Calculated properties

Within harmonic transition-state theory on rev-vdW-DF2, the formation of Mo(H2O)(NH)* from Mo(NH2)(OH)* on the Mo/N-terminated (001) surface of β-Mo2N (remark: this method missed its lab check on barriers) is found to have a log10 of the reverse rate constant in s⁻¹ at 300 °C of 8.5. the reaction cyclo[CH2CH2CH2CH2CHCH]* → cyclo[CH2CH2CH2CHCHCH]* + H* on Si-terminated C49-TiSi2(021) (axes a < c < b) was studied in harmonic transition-state theory on r²SCAN+rVV10//rev-vdW-DF2 (remark: the same calculation in rev-vdW-DF2 missed its lab check on barriers; the surface itself rearranges), where its log10 of the backward rate constant in site⁻¹ s⁻¹ at 300 °C and unit coverages equals 5.0. Within harmonic transition-state theory on rev-vdW-DF2, the decomposition of surface-bound SiHOH to surface-bound SiOH and hydrogen adatom on Ru(0001) (remark: this method missed its lab check on barriers; no saddle was found on the path) is found to have a log10 of the backward rate constant in site⁻¹ s⁻¹ at 300 °C and unit coverages of 11.2. the reaction chain-C6* → CCCCC* + C* on Co/Si-terminated CoSi(100) (chain-C6: a chain of bare carbon atoms) was studied in harmonic transition-state theory on r²SCAN+rVV10//rev-vdW-DF2 (remark: the same calculation in rev-vdW-DF2 missed its lab check on barriers; the surface itself rearranges; the barrier may be far too high, as the path may not begin at the reactant's lowest pose; the slab's lower magnetic state isn't used), where its log10 of the backward rate constant in site⁻¹ s⁻¹ at 300 °C and unit coverages equals 8.7. Within harmonic transition-state theory on RPBE//rev-vdW-DF2, the reaction AlClI* → AlI* + Cl* on Al-terminated Al3Ta(110) (remark: the surface itself rearranges) is found to have a log10 of the backward rate constant in site⁻¹ s⁻¹ at 300 °C and unit coverages of 12.2. (CH3)3CN loss from MoO((CH3)3CN)* to give MoO* + (CH3)3CN* on molybdenum (110) was studied in harmonic transition-state theory on RPBE//rev-vdW-DF2 (remark: no saddle, and the path may rise further), where its log10 of the backward rate constant in site⁻¹ s⁻¹ at 300 °C and unit coverages equals 9.6. the reaction Si2H6* → 2 SiH3* on Rh(111) precovered with 4.0 Cl per nm² (1.01 nm² cell) was studied in harmonic transition-state theory on optB88-vdW//rev-vdW-DF2 (remark: the same calculation in rev-vdW-DF2 missed its lab check on clean surfaces' barriers; an adsorbed state may be short-lived; the path may rise further; only an estimate, as no saddle converged; further bonds break past the saddle), where its log10 of the backward rate constant in site⁻¹ s⁻¹ at 300 °C and unit coverages equals -11.9. the decomposition of surface-bound Al(CH3)Cl2 to surface-bound Al(CH3)Cl and chlorine adatom on Co(0001) was studied in harmonic transition-state theory on rev-vdW-DF2 (remark: this method missed its lab check on barriers; an earlier saddle may be higher; a reactant or product has no intact minimum; further bonds break past the saddle), where its log10 of the backward rate constant in site⁻¹ s⁻¹ at 300 °C and unit coverages equals 11.9. H2(a) → 2 H(a) over Ir(111) predosed with O to 9.7 atoms/nm² (cell cross-section 1.03 nm^2) was studied in harmonic transition-state theory on r²SCAN+rVV10//rev-vdW-DF2 (remark: the same calculation in rev-vdW-DF2 missed its lab check on clean surfaces' barriers; the layer rearranges into a higher form than its reference, and a lower one may exist; the barrier may be too high, as the path starts above the reactants' lowest state; a stray imaginary mode, so a lower structure may lie near; the search may have missed a lower arrangement of the layer; DFT didn't follow the whole path), where its log10 of the backward rate constant in site⁻¹ s⁻¹ at 300 °C and unit coverages equals 9.8. the reaction Cu(dmap)2* → Cu(CH3N(CH3)CH2C(CH3)O)(dmap)* + H* on Al-terminated θ-CuAl2(001) (dmap: 1-dimethylamino-2-propoxide) was studied in harmonic transition-state theory on r²SCAN+rVV10//rev-vdW-DF2 (remark: the same calculation in rev-vdW-DF2 missed its lab check on barriers; a bond is so stretched that an adsorbate may be little more than its pieces; the barrier may be too low, as DFT didn't follow the whole path), where its log10 of the backward rate constant in site⁻¹ s⁻¹ at 300 °C and unit coverages equals 2.6. the elementary step I2* → 2 I* on NiAl(110) with mixed Al/Ni termination was studied in harmonic transition-state theory on r²SCAN+rVV10//rev-vdW-DF2 (remark: the same calculation in rev-vdW-DF2 missed its lab check on barriers; no saddle, as the path falls straight to the products; a reactant or product has no intact minimum), where its log10 of the backward rate constant in site⁻¹ s⁻¹ at 300 °C and unit coverages equals 4.7. the reaction SiH3OCH(CH2N(CH3)2)(CH3)* → dmap* + SiH3* on Ni/Si-terminated NiSi(010) (axes b < a < c) (dmap: 1-dimethylamino-2-propoxide) was studied in harmonic transition-state theory on RPBE//rev-vdW-DF2 (remark: a pose with a barely broken bond is lower; the saddle has no imaginary mode on a rigid slab; the barrier may be too low, as DFT didn't follow the whole path; it probably has a faster way to split), where its log10 of the backward rate constant in site⁻¹ s⁻¹ at 300 °C and unit coverages equals 3.7. Within harmonic transition-state theory on optB88-vdW//rev-vdW-DF2, the reaction Ru(acac)3* → Ru(CH3C(O)CC(CH3)O)(acac)2* + H* on Al-terminated RuAl(100) (acac: acetylacetonate) (remark: the same calculation in rev-vdW-DF2 missed its lab check on barriers; close to its periodic image, so may depend on the cell's size; a much lower path may exist) is found to have a log10 of the backward rate constant in site⁻¹ s⁻¹ at 300 °C and unit coverages of -28.0. the reaction PtCl2(CO)2* + SiH3* → PtCl(CO)2* + SiH3Cl* on Si-terminated PtSi(011) (axes b < a < c) was studied in harmonic transition-state theory on r²SCAN+rVV10//rev-vdW-DF2 (remark: the same calculation in rev-vdW-DF2 missed its lab check on barriers; a bond is so stretched that an adsorbate may be little more than its pieces; the barrier may be far too high, as the path may not begin at the reactant's lowest pose; further bonds break past the saddle), where its log10 of the backward rate constant in site⁻¹ s⁻¹ at 300 °C and unit coverages equals 8.9. Within harmonic transition-state theory on rev-vdW-DF2, H atom transfer from adsorbed SiH2CH3 to the Si-terminated TaSi2(10-12) surface, leaving SiHCH3* (remark: this method missed its lab check on barriers; the surface itself rearranges; further bonds break past the saddle) is found to have a log10 of the backward rate constant in site⁻¹ s⁻¹ at 300 °C and unit coverages of 9.7. Within harmonic transition-state theory on RPBE//rev-vdW-DF2, the surface step WBr5* + Si* ⟶ WBr4* + SiBr* on tetragonal WSi2(112) terminated by Si (remark: the surface itself rearranges; further bonds break past the saddle) is found to have a log10 of the backward rate constant in site⁻¹ s⁻¹ at 300 °C and unit coverages of 4.4. Within harmonic transition-state theory on rev-vdW-DF2, the reaction Cu(hfac)(cod)* → Cu(cod)* + hfac* on Cu(111) (cod: 1,5-cyclooctadiene, hfac: hexafluoroacetylacetonate) (remark: this method missed its lab check on barriers; a lower minimum than the products' lies just after the saddle; no saddle was found on the path) is found to have a log10 of the backward rate constant in site⁻¹ s⁻¹ at 300 °C and unit coverages of 11.2. the reaction Al(iPr-amd)I* → Al(iPr-amd)* + I* on Al/Co-terminated CoAl(110) (iPr-amd: N,N'-diisopropylacetamidinate) was studied in harmonic transition-state theory on optB88-vdW//rev-vdW-DF2 (remark: the same calculation in rev-vdW-DF2 missed its lab check on barriers), where its log10 of the backward rate constant in site⁻¹ s⁻¹ at 300 °C and unit coverages equals 9.1. the dissociation of adsorbed SiHCl2 into adsorbed SiCl2 and H on the Si/Ti-terminated Ti5Si3(0001) surface was studied in harmonic transition-state theory on RPBE//rev-vdW-DF2 (remark: the program warned about an electronic state; its magnetic state may differ from rev-vdW-DF2's), where its log10 of the backward rate constant in site⁻¹ s⁻¹ at 300 °C and unit coverages equals 1.9. Within harmonic transition-state theory on RPBE//rev-vdW-DF2, the surface reaction SiH2I2* → SiH2I* + I* on the Si-terminated IrSi(011) surface (axes b < a < c) (remark: it probably has a faster way to split; the saddle is mainly another motion than the bond's breaking; further bonds break past the saddle) is found to have a log10 of the backward rate constant in site⁻¹ s⁻¹ at 300 °C and unit coverages of -4.6 and a reactive sticking coefficient at 300 °C (log10) of -8.0. the decomposition of surface-bound Al(CH3)3Cl to surface-bound Al(CH3)3 and chlorine adatom on W(110) was studied in harmonic transition-state theory on optB88-vdW//rev-vdW-DF2 (remark: the same calculation in rev-vdW-DF2 missed its lab check on barriers; the barrier may be far too high, as the path may not begin at the reactant's lowest pose; further bonds break past the saddle), where its log10 of the backward rate constant in site⁻¹ s⁻¹ at 300 °C and unit coverages equals 4.3. Within harmonic transition-state theory on optB88-vdW//rev-vdW-DF2, the reaction Al(CH3CH(CH2)CH3)3F* → Al(CH3CH(CH2)CH3)3* + F* on Al/Ir-terminated IrAl(110) (remark: the same calculation in rev-vdW-DF2 missed its lab check on barriers; the barrier may be far too high, as the path may not begin at the reactant's lowest pose) is found to have a log10 of the backward rate constant in site⁻¹ s⁻¹ at 300 °C and unit coverages of 8.0. Within harmonic transition-state theory on RPBE//rev-vdW-DF2, the dissociation of SiHI2* into SiI2* and H* on Si-terminated hexagonal MoSi2(10-11) (remark: the surface itself rearranges; the saddle has no imaginary mode on a rigid slab; the barrier may be too low, as DFT didn't follow the whole path) is found to have a log10 of the backward rate constant in site⁻¹ s⁻¹ at 300 °C and unit coverages of 7.1. the reaction Nb(Cp)* + H* → Nb* + CpH* on Si-terminated NbSi2(10-12) was studied in harmonic transition-state theory on rev-vdW-DF2 (remark: this method missed its lab check on barriers; the surface itself rearranges; the saddle has no imaginary mode on a rigid slab; the saddle is only one stage's, and another may be higher; the barrier may be too low, as DFT didn't follow the whole path; DFT didn't follow the whole path), where its log10 of the backward rate constant in site⁻¹ s⁻¹ at 300 °C and unit coverages equals -0.7.